Computed values

Within WC, BaCO3 in R3m, #160 ((0001) in-plane biaxial strain of +0.5%) is found to have an elastic strain energy of 0.221 meV/atom and an average in-plane normal stress (+ tensile, − compressive) of 0.473 GPa.

Within PET-OMAD-S (machine-learned potential), Sn2GeSi in P-4m2, #115 ((001) in-plane biaxial strain of -1%) is found to have an elastic strain energy of 1.377 meV/atom and an average in-plane normal stress (+ tensile, − compressive) of -0.803 GPa.

LaYO4 in P1, #1 ((010) in-plane biaxial strain of +3%) was studied in r2SCAN+rVV10, where its elastic strain energy equals 14.41 meV/atom and its average in-plane normal stress (+ tensile, − compressive) equals 5.286 GPa.

HfZrS4 in C2/m, #12 ([010] axis strained uniaxially by -1.5%) was studied in PET-MAD-S 1.6+D3(BJ) (machine-learned potential), where its elastic strain energy equals 2.227 meV/atom and its stress along the uniaxial loading direction (positive for tension) equals -2.044 GPa.

MgZnS2 in P3m1 (+3% uniaxial strain along [1-100], other dimensions held) was studied in PBEsol+U, where its elastic strain energy equals 5.298 meV/atom and its stress along the uniaxial loading direction (positive for tension) equals 2.884 GPa.

Al6N5P in P31m, #157 ((0001) in-plane biaxial strain of +1.2%) was studied in r2SCAN meta-GGA, where its elastic strain energy equals 4.024 meV/atom and its average in-plane normal stress (+ tensile, − compressive) equals 4.677 GPa.

RbLiZnF6 in P312, #149 ([0001] axis strained uniaxially by +0.75%) was studied in BEEF-vdW, where its elastic strain energy equals -0.072 meV/atom and its stress along the uniaxial loading direction (positive for tension) equals 0.142 GPa.

Within DFT (PBEsol), rutile GeO2 in P42/mnm (-1% biaxial strain in the (110) plane) is found to have an elastic strain energy of 4.010 meV/atom and an average in-plane normal stress (+ tensile, − compressive) of -6.797 GPa.

SnSiO4 in I-4, #82 (biaxially strained by +4.5% in the (001) plane, cell otherwise fixed) was studied in DFT (PBEsol), where its elastic strain energy equals 7.331 meV/atom and its average in-plane normal stress (+ tensile, − compressive) equals 1.708 GPa.

Li2AgAsS4 in I-42m, #121 ((100) in-plane biaxial strain of +4.5%) was studied in PET-OMat-S (machine-learned potential), where its elastic strain energy equals 10.34 meV/atom and its average in-plane normal stress (+ tensile, − compressive) equals 1.710 GPa.

Within r2SCAN meta-GGA, delafossite AgAlO2 in R-3m, #166 ((0001) in-plane biaxial strain of +0.8%) is found to have an elastic strain energy of 1.518 meV/atom and an average in-plane normal stress (+ tensile, − compressive) of 3.029 GPa.

B1 SrO ([001] axis strained uniaxially by +0.75%) was studied in SCAN, where its elastic strain energy equals 0.405 meV/atom and its stress along the uniaxial loading direction (positive for tension) equals 1.193 GPa.